{"formula": "aluminium nitride", "case": "V(Al) migration, triply negative", "xc": "DFT-r2SCAN", "remark": "not checked against measurements", "single-hop diffusion barrier at the second-shortest hop distance of 3.11 Å [eV]": 2.17}
{"formula": "hafnium(IV) silicate", "case": "C diffusing interstitially, zircon-type, doubly negative", "xc": "CCSD(T) embedded in RPA+", "remark": "this method missed its lab check", "[1 0 0] migration barrier [eV]": 1.22}
{"formula": "MgAl2", "sg": "I41/amd", "case": "Al migration by the vacancy mechanism, path: the easiest", "xc": "r2SCAN on a learned potential's paths", "Em [eV]": 0.63}
{"formula": "CaF2", "sg": "Fm-3m", "case": "Pt migration by the interstitial mechanism, fluorite-type, charge 0", "xc": "DFT-r2SCAN", "three-dimensional migration energy [eV]": 0.84}
{"formula": "Si", "case": "Na migration by the interstitial mechanism, diamond-cubic, charge +1", "xc": "RPA+ on r2SCAN's orbitals", "three-dimensional diffusion barrier [eV]": 1.19}
{"formula": "rubidium fluoride", "case": "V(F) migration, rock-salt, singly positive", "xc": "CCSD(T) embedded in RPA+", "Em (shortest jump, 3.99 Å) [eV]": 0.65}
{"formula": "carborundum", "case": "Be diffusing interstitially, 3C, doubly positive", "xc": "CCSD(T) embedded in RPA+", "remark": "this method missed its lab check", "three-dimensional diffusion barrier [eV]": 2.64}
{"formula": "AlN2Ti", "sg": "P4/mmm", "case": "V(N) migration, path: the easiest", "xc": "r2SCAN on a learned potential's paths", "Em [eV]": 2.62}
{"formula": "aluminium oxide", "sg": "R-3c", "case": "Mo diffusing interstitially, corundum, doubly positive, unpaired electrons: 2", "xc": "DFT-HSE06", "remark": "1 of the search's elastic bands or relaxations gave no result, which could hide a lower path", "[0 0 1] migration barrier [eV]": 3.44}
{"formula": "cadmium(II) telluride", "case": "Cd-vacancy-assisted migration of Cd-site Na, triply negative", "xc": "DFT-HSE06", "remark": "The guest and the vacancy have formal charges of one sign, so they may repel, and be kept together only by the definition; In r2SCAN a form with the empty site further from the guest, or the host further rearranged, lies up to 0.2 eV below the lowest compact form", "three-dimensional migration energy [eV]": 1.01}
{"formula": "t-lanthanum orthovanadate", "case": "La diffusing interstitially, ion charge: 3, path: the easiest", "xc": "r2SCAN on a learned potential's paths", "Em [eV]": 0.11}
{"formula": "tungsten(IV) sulfide", "case": "Fe diffusing interstitially, bulk 2H, singly positive, unpaired electrons: 3", "xc": "DFT-HSE06", "remark": "this method missed its lab check", "energy barrier for diffusion within the (0 0 1) plane [eV]": 0.39}